DFT results

| Crystal | System | Functional | Remark | Result |
|---|---|---|---|---|
| NEt3 adsorbed on amorphous HfO2 with 6.7 OH per nm² | coverage 0.84 per nm², intact | r2SCAN+rVV10 | one small patch, and a learned potential made the glass | deformation energy of the substrate 0.23 eV; adsorbate deformation energy 0.22 eV; adsorbate-surface interaction energy relative to the deformed fragments -1.56 eV; change in nonlocal dispersion energy on adsorption -0.68 eV |
| amorphous mixed oxide of indium, gallium and zinc in the atomic proportions 5:1:3 | In atom (neighbours O at 2.06, 2.15, 2.18 and 2.26 Å; H at 1.94 Å; nearest metal Ga at 2.95 Å; 1.94 Å from the defect) at an O vacancy holding two H (charge 0; as two H on metals; the missing O was bonded to 2 In and 1 Zn; nearest metals In at 2.1 Å, In at 2.1 Å, Zn at 2.2 Å, In at 3.2 Å and Zn at 3.2 Å) | LAK on r2SCAN geometries | such values missed their lab check, which had only other elements; a learned potential made the glass | ¹¹⁵In NMR quadrupolar coupling parameter C_Q -197 MHz; η (EFG) 0.77 |